TiF3 (titanium trifluoride) [Cmmm, no. 65] by r2SCAN+U => total magnetic moment per atom 0.0 Bohr magnetons per atom
PdBi [P63/mmc] by DFT (r2SCAN) => total magnetic moment per atom 0.0 Bohr magnetons per atom
SiH3I [Cmc21, no. 36] by r2SCAN+D4 => total magnetic moment per atom 0.0 Bohr magnetons per atom
NaBeP [P4/nmm, no. 129] by HSEsol => total magnetic moment per atom 0.0 Bohr magnetons per atom
KAuSe2 [P2/m] by DFT (r2SCAN) => total magnetic moment per atom 0.0 Bohr magnetons per atom
CrVO4-type InPO4 [Cmcm] by DFT (r2SCAN) => total magnetic moment per atom 0.0 Bohr magnetons per atom
dolomite-type BaSn(BO3)2 by DFT (r2SCAN) => total magnetic moment per atom 0.0 Bohr magnetons per atom
MnIrTe [F-43m, no. 216] by DFT (r2SCAN) => total magnetic moment per atom 1.3 Bohr magnetons per atom
KCuSe [P63/mmc] by r2SCANh => total magnetic moment per atom 0.0 Bohr magnetons per atom
Ba(OCN)2 [P21/m, no. 11] by DFT (PBE) => total magnetic moment per atom 0.0 Bohr magnetons per atom
LuFe2HfO6 [P21/m, no. 11] by r2SCAN+U => total magnetic moment per atom 0.0 Bohr magnetons per atom
AgNO3 (silver nitrate) [Pnma, no. 62] by DFT (r2SCAN) => total magnetic moment per atom 0.0 Bohr magnetons per atom
Sm30O44(O2) [C2/m, no. 12] by DFT (r2SCAN) (remark: 4f moments left out) => total magnetic moment per atom 0.0 Bohr magnetons per atom
LiSr4As2Te [I4/mcm, no. 140] by DFT (PBE) => total magnetic moment per atom 0.1 Bohr magnetons per atom
NdAgAs2 [P4/nmm, no. 129] by DFT (r2SCAN) (remark: 4f moments left out) => total magnetic moment per atom 0.0 Bohr magnetons per atom
Mn3Co6Ge2Si [P-3m1] by DFT (r2SCAN) => total magnetic moment per atom 1.3 Bohr magnetons per atom